Computed values

## eldfellite (NaFeS2O8), Vac(S) (q = 0), vs. pure elements, 36 atoms/cell
PBEsol results
remark: not the ground state
ΔE_f: 7.67 eV

## MgCu5 [R32], Vac(Cu) (q = 0) (next to 10 Cu and 2 Mg), 24-atom supercell, Mg-rich conditions
HSE06 results
remark: doubtful: it includes the strain energy of another functional's geometry
ΔE_f: 0.96 eV